Within GGA-PBEsol, a (10-10)-oriented film of BaCa3Pd (slab thickness of about 14 Å, indexed in the ordered cell, Ba atoms nearest the surface replaced with La) is found to have an E_vac − EF of 2.93 eV.
Within HSE, As substituting for Al (site 2 of 2) in Al4Zr2C5 in R-3m (1 in 12) is found to have a ΔE_sub of 1.91 eV.
The (110) surface of LaY4Ag in P4/mmm (10.1 Å film) was studied in r²SCAN, where its E_vac − EF equals 2.85 eV.
Within r²SCAN, a substitutional bromine impurity at the sulfur site (Br_{S}) in Hg2STe in I-42d, No. 122 (1 in every 8 substituted) is found to have a cell length a of 6.304 Å, a lattice parameter c of 12.62 Å, an average distance from the dopant site to its 4 nearest neighbors of 3.039 Å and a lattice volume change on a per-atom basis of 2.953 %.
Ag substituting for Mg (site 3 of 3) in Mg3Cd3S5Se in Pm (1 in 6) was studied in r²SCAN, where its ΔE_sub equals 4.03 eV.
Zr substituting for Nb in TiNbCo4Al2 in P-4m2 (1 in 4) was studied in HSE, where its density of states within about 0.4 eV of the Fermi energy equals 0.557 states/eV per atom.
An ultrathin sheet of Hf4ZrS10 in C2/m, No. 12 (number of layers: 2) was studied in rev-vdW-DF2, where its EA equals 5.42 eV.
Zr substituting for Hf (12-fold site) in Hf6VAs2 in P31m (1 in 18) was studied in r²SCAN, where its density of states within about 0.4 eV of the Fermi energy equals 0.715 states/eV per atom.
Within optB88-vdW, the (110) surface plane of FeRhAl2 in P4/mmm, No. 123 (film 8.2 angstroms in thickness) is found to have a magnetic moment of 0.47 Bohr magnetons per atom.
Li4CuCl5 in R3m, No. 160 was studied in WC (remark: doubtful: it includes the strain energy of another functional's geometry), where its heat of formation equals -1.56 eV per atom.
Within GGA-PBEsol, the (11-20) surface plane of BaZn2Al in R-3m, No. 166 (film 4.4 angstroms in thickness) is found to have an E_vac − EF of 3.47 eV.
Within GGA-PBEsol, Gd substituting for Hf in rock-salt HfC in Fm-3m (1 in 16) is found to have a density of states within about 0.4 eV of the Fermi energy of 0.163 states/eV per atom, a spin polarisation near the Fermi level of 0.35 %, a cell spin magnetic moment of 6.883 μB and a maximum spin magnetic moment on a single atom of 6.813 μB.